Calculated properties

Compound  System  Method  Remark  Net Pt growth per cycle (200 °C) [atoms/nm²]
thermal ALD of Pt on Pt(111) from Pt(CH2CHCH2)2, then O2  doses: 10 Pa for 2 s then 100 Pa for 10 s, with 5 s purges  a mean-field microkinetic model on r2SCAN+rVV10//rev-vdW-DF2 (worse than guessing on published processes)  this model missed its lab check; the precursor already loosens a ligand as it lands; the model has no sink for the precursor's carbon, so any that stays limits growth; unlimited, CVD-like growth from an endless supply of gas, with solid C favoured  5900